First-principles data

HISS predicts that a water molecule taken up intact or as two OH groups by an amorphous oxide of indium, gallium and zinc in the atomic ratio 1:4:1 (at a site beside a void where it rests at charge 0 as two hydroxyls, with O bonded to Ga at 1.84 Å, Zn at 2.09 Å, and O bonded to In at 2.21 Å, In at 2.26 Å, In at 2.44 Å) (remark: a learned potential made the glass; not checked against measurements, and a related check on crystals missed; one site in one model) has a reaction energy for dissociation of the molecule into two hydroxyls of -1.10 eV.
HSE06 (relaxed in HSE06) gives a water molecule taken up intact or as two OH groups by an amorphous oxide of indium, gallium and zinc in the atomic ratio 1:3:2 (mean over sites beside voids) (remark: a learned potential made the glass; not checked against measurements, and a related check on crystals missed) a reaction energy for dissociation of the molecule into two hydroxyls of -0.49 eV.